First-principles data

r2SCAN+rVV10 run on bare 2×2-reconstructed Si(111) containing adatoms and rest atoms, following iodine adsorption to 10.4 × 10¹⁴ cm⁻², lateral cell area of 1.53 nm² (remark: a rebuilt layer, which a real surface needn't reach; from a provisional projection) finished: mean ICOHP per I-Si bond, added I with 1 Si neighbors = -5.22 eV, mean I-Si bond order (ICOBI) for added I bonded to 1 Si = 0.94